{"formula": "ScCuGa", "sg": "P-6m2", "xc": "r2SCAN", "density of states at the Fermi level [per eV per atom]": 0.45}
{"formula": "full-Heusler Ga2RhLi", "xc": "r2SCAN", "density of states at the Fermi level [per eV per atom]": 0.34}
{"formula": "tetragonal ZnPd4La2P3", "sg": "No. 115", "xc": "r2SCAN", "density of states at the Fermi level [per eV per atom]": 0.46}
{"formula": "HfTiPdAg", "sg": "P4mm", "xc": "r2SCAN", "density of states at the Fermi level [per eV per atom]": 0.50}
{"formula": "trigonal Pt9Ca3SiB2", "sg": "No. 164", "xc": "r2SCAN", "density of states at the Fermi level [per eV per atom]": 0.27}
{"formula": "trigonal InZn2Au2Ca", "sg": "No. 164", "xc": "r2SCAN", "density of states at the Fermi level [per eV per atom]": 0.32}
{"formula": "Pt4Cu3Ga", "sg": "I4/mmm", "xc": "r2SCAN", "density of states at the Fermi level [per eV per atom]": 0.37}
{"formula": "monoclinic MnCu2Na2S4", "sg": "No. 12", "xc": "r2SCAN", "density of states at the Fermi level [per eV per atom]": 0.44}
{"formula": "orthorhombic ZnRh6Mn5", "sg": "No. 71", "xc": "r2SCAN", "density of states at the Fermi level [per eV per atom]": 0.68}
{"formula": "CaZn6Ge2", "sg": "P4/mmm", "xc": "r2SCAN", "density of states at the Fermi level [per eV per atom]": 0.21}
{"formula": "hexagonal IrMg2Ge", "sg": "No. 194", "xc": "r2SCAN", "density of states at the Fermi level [per eV per atom]": 0.26}
{"formula": "orthorhombic Rh2PdMgO6", "sg": "No. 65", "xc": "r2SCAN", "density of states at the Fermi level [per eV per atom]": 0.40}
{"formula": "hexagonal NbBaS3", "sg": "No. 194", "xc": "r2SCAN", "density of states at the Fermi level [per eV per atom]": 0.27}
{"formula": "tetragonal GaRu2Sc", "sg": "No. 123", "xc": "r2SCAN", "density of states at the Fermi level [per eV per atom]": 0.78}
{"formula": "La2Ni3RuSn4", "sg": "P-4m2", "xc": "r2SCAN", "density of states at the Fermi level [per eV per atom]": 0.54}
{"formula": "orthorhombic Pt2Co3V3", "sg": "No. 47", "xc": "r2SCAN", "density of states at the Fermi level [per eV per atom]": 0.76}
{"formula": "orthorhombic Zn3AuMn", "sg": "No. 63", "xc": "r2SCAN", "density of states at the Fermi level [per eV per atom]": 0.34}
{"formula": "orthorhombic Al10Fe2Y", "sg": "No. 63", "xc": "r2SCAN", "density of states at the Fermi level [per eV per atom]": 0.28}
{"formula": "orthorhombic Ni5Y3Si", "sg": "No. 74", "xc": "r2SCAN", "density of states at the Fermi level [per eV per atom]": 0.58}
{"formula": "V3Rh5", "sg": "Amm2", "xc": "r2SCAN", "density of states at the Fermi level [per eV per atom]": 0.60}
{"formula": "orthorhombic RuHf8Te6", "sg": "No. 59", "xc": "r2SCAN", "density of states at the Fermi level [per eV per atom]": 0.45}
{"formula": "orthorhombic CoSmC2", "sg": "No. 38", "xc": "r2SCAN", "density of states at the Fermi level [per eV per atom]": 0.33}
{"formula": "orthorhombic MoTiB2", "sg": "No. 38", "xc": "r2SCAN", "density of states at the Fermi level [per eV per atom]": 0.17}
{"formula": "NdBi", "sg": "Fm-3m", "xc": "r2SCAN+rVV10", "density of states at the Fermi level [per eV per atom]": 0.12}